formula & space group & case & theory & remark & result \\
\hline
Si-terminated bare CoSi₂(111) surface (outermost trilayer Si-Co-Si) & - & Mo atom (in C5MoO5; bonded to 5 C, and to 2 Si and Co of the surface) of reacted Mo(CO)6 (split into C5MoO5 (on Co and Si) and CO (on Co)), coverage 0.91 per nm² & r2SCAN ΔSCF on r2SCAN+rVV10 geometries & its lab check passed, but had no case like this; its calibration, in a metal, may not carry over; other products may be lower; less sure for a transition metal in a compound & Mo 3d5/2 core-electron binding energy (CEBE) from EF on a scale anchored to one measured line 228.06 eV \\
bond scission in COH* yielding CO* + H* on hexagonal MoSi₂(101̄1) terminated by Si atoms & - & - & rev-vdW-DF2 & this method missed its lab check & transition-state energy relative to the adsorbed reactant 0.77 eV \\
the reaction Si(CH3)(N(C(CH3)(NCH3))(CH3))* → SiN(C(CH3)(NCH3))(CH3)* + CH3* on Ru(0001) & - & - & harmonic transition-state theory on r2SCAN+rVV10//rev-vdW-DF2 & the same calculation in rev-vdW-DF2 missed its lab check on barriers & log₁₀ of the forward rate constant kf (s⁻¹) at 200 °C -0.6; log₁₀ of the forward rate constant kf (s⁻¹) at 300 °C 1.8; log₁₀ of the forward rate constant kf (s⁻¹) at 400 °C 3.4; log10 of the reverse rate coefficient in s⁻¹ per surface site at 300 °C, for unit coverages of the reacting species 3.7 \\
isolated neutral Ti–Rh atom pair & - & lowest electronic state found, head-on collision, by centre-of-mass energy & scalar-relativistic CCSD(T) & not checked against measurements & distance of closest approach at 30 eV 1.221 Å; distance of closest approach at 100 eV 1.004 Å; distance of closest approach at 300 eV 0.800 Å; distance of closest approach at 1000 eV 0.592 Å; distance of closest approach at 3000 eV 0.4072 Å \\
α-quartz SiO2 & P3221 & Al on Si's site next to a vacancy of O, charge 0, spin 1/2, about C1 symmetry, nucleus: O with 2 Si at 1.60 to 1.62 Å, 1.6 Å from the atom with the most spin, the lower in isotropic coupling's size of 2 such & DD-PBE0 on HSE06 geometries & this charge is never the stable one & ¹⁷O isotropic hyperfine coupling constant -39.9 MHz; b(¹⁷O) in A∥ = a + 2b -11.8 MHz; oxygen-17 quadrupole coupling constant (QCC) -5.46 MHz; net unpaired spin inside the atomic Voronoi polyhedron 0.068 electrons \\
polar o-phase of Hf₀.₅Zr₀.₅O₂ (Pca2₁) & - & (011) film at +3% biaxial strain, one quasi-random Hf16Zr16O64 cell & DFT (LDA) & not checked against measurements & direction-averaged clamped-strain static permittivity 26.2; εzz^S (static, z along the film normal) 26.5; average high-frequency dielectric constant ε∞ 5.32; ε11^S (static, a = long axis) 22.6; static dielectric constant along b at fixed strain 28.0; low-frequency dielectric constant along [001], the polar axis, at constant strain 28.1 \\
the aqueous cleavage of the Si-O bond of Si(OH)3-OGe(OH)3 (a cluster model of SiGe's oxide) by OH⁻ & - & 3 further explicit waters, etchant at 1 mol/L, associative path & PBE0-D3(BJ)/SMD//B3LYP-D4 & this method missed its lab check; the change with temperature is unreliable & lg(k/s⁻¹) per bond from Eyring theory at 80 °C and c(etchant) = 1 mol/L 4.8 \\
Ru single atom + V_S(top) in free-standing 1T-TiS₂ monolayer & - & - & HSE06+rVV10 on r2SCAN+rVV10 geometries & not checked against measurements & through-sheet diffusion barrier from above, starting at the landing site 1.13 eV; ΔE‡ for upward passage through the sheet, relative to the landing site on the lower face 1.24 eV \\
gas-phase dissociative electron attachment e⁻ + SbPhCl2 → SbCl2⁻ + Ph & - & - & ωB97M-V//ωB97X-D3(BJ) & not checked against measurements; a ground state's spin is unsure & 0 K thermochemical threshold energy 1.04 eV \\
a-HfO₂ slab with 6.7 surface OH per nm² & - & reaction C6H13S* + H* → HexSH at a full inhibitor layer of hexanethiol (bound by HexSH + OH* → C6H13S* + H2O; 4.2 per nm²), 1.19 nm² cell & r2SCAN+rVV10 & this method missed its lab check on layers' densities and losses; one patch of a glass that a learned potential made & activation barrier 0.42 eV; ΔE_rxn (adsorbed products) 0.20 eV; reaction energy after desorption of the gaseous product 1.34 eV; E_des of the gaseous product 1.14 eV \\
amorphous Al2O3 with 7.2 OH per nm² & - & tricarbonyl(trimethylenemethane)ruthenium adsorbed on a full inhibitor layer of aniline (bound by aniline + OH* → C6H6N* + H2O; 4.5 per nm²), 1.11 nm² cell & rev-vdW-DF2//r2SCAN+rVV10 & not checked against measurements; one patch of a glass that a learned potential made; the slab has a lower form & molecular ΔE_ads (negative for binding) -0.42 eV \\
a bilayer of α-In2Se3 (fourfold side down) on α-In2Se3 (fourfold side up) sliding from AcBbA BcCaB to AcBbA CaAbC stacking & - & under a vertical pressure of 0.5 GPa, sites lettered from the bottom, anions in capitals & optB86b-vdW & not checked against measurements; a layer's own planes slip at some shifts, so it may keep its form only by symmetry; sensitive to the choice of valence shells; a change to the β form may be easier than sliding & interlayer slip barrier 27.01 meV per unit cell; energy barrier per unit area for interlayer sliding 1.904 meV/Å² \\
the gas-phase dissociative ionization e⁻ + RuCl2 → RuCl + Cl⁺ + 2 e⁻ & - & - & B2GP-PLYP-D3(BJ)//ωB97X-D3(BJ) & not checked against measurements & 0 K thermochemical threshold energy 16.80 eV \\
free-standing (111) slab of monoclinic (P21/c) ZrO₂ with 5 cation layers & - & with 5 H2O taken up on each face per 49 Å² cell & r2SCAN+rVV10 & not checked against measurements & effective coordination number in cation layer 1 from the surface, averaged over both faces 6.7; effective coordination number in cation layer 2 from the surface, averaged over both faces 6.7; effective coordination number in cation layer 3 from the surface, averaged over both faces 6.7 \\
polar orthorhombic Hf₀.₅Zr₀.₅O₂ (space group 29) with cation-site La at 6.25% and compensating O vacancies on 1.56% of the O sublattice & - & (001) film at -1% biaxial strain, one quasi-random Hf15Zr15La2O63 cell, uniform polarization reversal through the tetragonal structure & r2SCAN+rVV10 & the tetragonal structure is distorted & average relative displacement of anions and cations on polarization reversal 0.526 Å; average effective charge carried by an anion during switching -2.00 e \\
gas-phase reaction Al(iBu)3 → Al(iBu)2 + iBu & - & - & CCSD(T)//PBE0-D3(BJ) & not checked against measurements & enthalpy of bond dissociation at 298 K 331.4 kJ/mol \\
the reaction Mo(cyclo[CCHCHCHCHCH])(C6H6)* → Mo(C6H6)* + cyclo[CCHCHCHCHCH]* on Mo(111) & - & - & optB88-vdW//rev-vdW-DF2 & the same calculation in rev-vdW-DF2 missed its lab check & transition-state energy relative to the adsorbed reactant 0.35 eV \\
InFI → InF + I (gas phase) & - & - & ωB97M-V//ωB97X-D3(BJ) & not checked against measurements & bond dissociation energy (BDE) at 0 K 0.66 eV \\
Si2N2O & Cmc21 & F on O's site next to O on N's site, charge -2, atom: Si with 1 O at 1.76 Å, 1 F at 1.81 Å, 2 N at 1.94 to 1.97 Å and 2 Si at 2.38 to 2.40 Å, 1.2 Å from the defect & r2SCAN ΔSCF & such values missed their lab check; the frozen core may make Si's shifts 10 to 20% too large & Si 2p core-level binding energy shift from the defect-free crystal -2.41 eV; Si 2p initial-state CLS vs. defect-free bulk -1.78 eV; core-hole screening component of the silicon 2p XPS chemical shift vs. the defect-free crystal -0.63 eV \\
CH4 adsorbed on Si-terminated ZrSi2(021) (axes c < a < b) & - & - & detailed balance with unit sticking on optB88-vdW//rev-vdW-DF2 & the same calculation in rev-vdW-DF2 missed its lab check on binding energies & base-10 logarithm of the desorption rate constant in s⁻¹ at 200 °C 10.9; base-10 logarithm of the desorption rate constant in s⁻¹ at 300 °C 11.0; base-10 logarithm of the desorption rate constant in s⁻¹ at 400 °C 11.1 \\
α-AlF3(01-12) with one added AlF3 unit & - & added Al atom (originally bonded to 5 F) carrying 2 SCH3 (the surface has 2 F fewer), 1.92 nm² cell & r2SCAN+rVV10 & - & atomic charge of Al from Bader analysis 2.54 e; sum of the Bader charges of the ligands -1.45 e; outward displacement of the Al atom 0.30 Å; minimum bond length of the Al atom to the surface 1.85 Å; remaining surface coordination of the Al atom, ligands excluded 2 \\
isolated neutral Ge–Os atom pair & - & lowest electronic state found & scalar-relativistic r2SCAN & - & ΔE from the lowest to the next-lowest electronic configuration found at R = 0.35 Å 0.28 eV; ΔE from the lowest to the next-lowest electronic configuration found at R = 0.4 Å 0.04 eV; ΔE from the lowest to the next-lowest electronic configuration found at R = 0.45 Å 0.13 eV; ΔE from the lowest to the next-lowest electronic configuration found at R = 0.5 Å 0.80 eV; ΔE from the lowest to the next-lowest electronic configuration found at R = 1.2 Å 0.62 eV; ΔE from the lowest to the next-lowest electronic configuration found at R = 1.3 Å 0.02 eV \\
H-terminated Si(100)-(2×1) (one H per dimer atom) & - & etch step (*Si)SiBr3 + HBr(g) → *SiH + SiBr4(g) (HBr breaking the last Si-Si back bond; once the site has reacted with 2 HBr), 1.18 nm² cell & r2SCAN+rVV10 & not checked against measurements & energy change on adsorption of the intact reactant (negative if bound) -0.22 eV \\
bare Rh(111) & - & C atom (in C2H6Al; bonded to 3 H and Al) of reacted AlHMe2 (split into C2H6Al (on Rh) and H (on Rh)), coverage 1.01 per nm² & r2SCAN+rVV10 & other products may be lower & internuclear distance of the carbon-hydrogen bond 1.09 Å; internuclear distance of the carbon-aluminum bond 1.94 Å; vertical offset Δz from the highest non-H atom of the pre-adsorption surface 3.8 Å \\
(102)[010] STGB in rutile SnO₂ & - & - & DFT-PBEsol & not checked against measurements & grain boundary energy 1.326 J m⁻² \\
a-InGaO (In:Ga = 1:2) & - & In atom (with a share of the trapped electrons; neighbours O at 2.02, 2.08 and 2.51 Å; nearest metal In at 2.72 Å; 2.62 Å from the defect) at an O vacancy holding one H (charge -1; as H on metal; the missing O was bonded to 2 In and 2 Ga; nearest metals Ga at 1.9 Å, Ga at 2.4 Å, In at 2.5 Å, In at 2.6 Å and In at 2.7 Å) & HSE06 on r2SCAN geometries & such values missed their lab check, which had only other elements; a learned potential made the glass; metals trap two of the electrons, and in HSE06 such forms are almost never as stable as charge +1 & ¹¹⁵In nuclear quadrupole coupling constant (C_Q) 517 MHz; electric-field-gradient (EFG) asymmetry η 0.55 \\
polar orthorhombic (Pca21) ZrO2 with Y on 6.25% of the cation sites, Ti on 3.12% of the cation sites and compensating vacancies on 1.56% of the O sites & - & stress-free, one quasi-random Zr29Y2TiO63 cell, single domain, axis 1 the long one and 3 along the polarization as counted from fluorite & r2SCAN+rVV10 & functionals disagree widely & clamped-ion contribution to the piezoelectric constant e33 0.60 C m⁻²; ion-relaxation contribution to e33 -2.06 C m⁻² \\
CuAu-I ordered InGaAs₂ & P4̄m2, No. 115 & vacancy–hydrogen complex (V(In)–Hᵢ), an ordered alloy, in its lowest form at each charge & DD-r2SCAN & not checked against measurements & P_min (q = 0), lowest principal value of the elastic dipole tensor Pij (P > 0 for expansion) -17.9 eV; middle principal value of the elastic dipole tensor Pij at q = 0 (positive = expands the crystal) -3.5 eV; largest eigenvalue of the defect force-dipole tensor at charge 0 (positive when the defect expands the lattice) -2.2 eV \\
aqueous [Cu(NH2OH)(OH)(H2O)3]⁺ & - & square pyramidal, doublet, ligand bound by 1 amine N, protonated at O on N; ligand, in any protonation state: hydroxylamine & B3LYP-D4/C-PCM with no outer waters & - & highest normal-mode frequency (harmonic) 3836 cm-1 \\
CuBe & Pm-3m & r2SCAN structure & LAK & - & average carrier speed at the Fermi level 12.2 ×10⁵ m/s \\
gas-phase reaction [Sn(OEt)2]2 → 2 Sn(OEt)2 & - & - & a collision-limit estimate on r2SCAN-D4//PBE0-D3(BJ) & not checked against measurements & upper bound on log10(k∞/s⁻¹) at 200 °C 1.6; upper bound on log10(k∞/s⁻¹) at 300 °C 4.8; upper bound on log10(k∞/s⁻¹) at 400 °C 7.0 \\
reaction Ti(N(CH3)2)* → Ti(CH3NCH2)* + H* on Al-terminated Al3Ti(110) & - & - & harmonic transition-state theory on RPBE//rev-vdW-DF2 & the barrier may be too low, as DFT didn't follow the whole path & log10 of the reverse rate coefficient in s⁻¹ per surface site at 300 °C, for unit coverages of the reacting species 9.4 \\